Calculated properties

According to r2SCAN meta-GGA, Ag₅InSn intermetallic [No. 11] has an E_f of -0.01 eV/atom. According to r2SCAN meta-GGA, BaScO3 [Pm-3m] has an E_f of -3.05 eV/atom. At the r2SCAN meta-GGA level, Gd2Sn2O7 [Fd-3m] shows an E_f of -2.81 eV/atom. According to r²SCAN+U, BaV4O8 [C2/m] has an E_f of -2.61 eV/atom. According to r²SCAN+rVV10, Sr3(BO3)As [P63/mmc] has an E_f of -2.64 eV/atom. At the r²SCAN+rVV10 level, BiNbO4 [I41/a] shows an E_f of -2.33 eV/atom. At the r2SCAN meta-GGA level, Y₂W₃Si₄ (yttrium tungsten silicide) [No. 62] shows an E_f of -0.54 eV/atom. At the r²SCAN+rVV10 level, NaCrSe₂ (sodium chromium selenide) [No. 166] shows an E_f of -1.10 eV/atom. According to r2SCAN meta-GGA, NaI3O8 [P-4] has an E_f of -0.54 eV/atom. According to r²SCAN+rVV10, Tl3NbTe4 [I-43m] has an E_f of -0.38 eV/atom. According to r2SCAN meta-GGA, orthorhombic zinc metasilicate pyroxene has an E_f of -2.46 eV/atom. Experimentally, it has a formation enthalpy of -2.554 eV/atom (orthorhombic). At the HSE06 hybrid DFT level, Ba6Mo3SeO18 [R3] shows an E_f of -2.37 eV/atom. According to r²SCAN+rVV10, Hg2TeS [Cm] has an E_f of -0.16 eV/atom. At the r2SCAN meta-GGA level, lanthanum(III) tungstate [No. 15] shows an E_f of -2.87 eV/atom. When La2W3O12 (C2/c) is measured, the formation enthalpy is -4540 kJ/mol. At the r2SCAN meta-GGA level, Pu₆TaO₁₂ (plutonium tantalum oxide) [No. 148] shows an E_f of -3.48 eV/atom. According to r²SCAN+U, NaMnCrF₆ (sodium manganese chromium fluoride) [No. 150] has an E_f of -3.05 eV/atom. According to r²SCAN+rVV10, NiCd₄In₇Sn₄As₁₆ [No. 82] has an E_f of -0.22 eV/atom. At the r²SCAN+U level, Sr₂MnSbO₆ [No. 87] shows an E_f of -2.53 eV/atom. At the r²SCAN+rVV10 level, Ba2GeTe2Se2 [P21/m] shows an E_f of -1.45 eV/atom. At the r²SCAN+rVV10 level, BaInAlTe₄ (barium indium aluminum telluride) [No. 125] shows an E_f of -1.01 eV/atom. At the r2SCAN meta-GGA level, Sc₅Rh₄Ag intermetallic [No. 123] shows an E_f of -0.91 eV/atom. According to r2SCAN meta-GGA, Y4Fe3Al16 [P4/mmm] has an E_f of -0.38 eV/atom. According to r2SCAN meta-GGA, ordered Mg₀.₂₅Zn₀.₇₅O [No. 31] has an E_f of -1.95 eV/atom. According to r²SCANh, Be₈Sn₇CAs₁₂P₄ [No. 1] has an E_f of -0.15 eV/atom.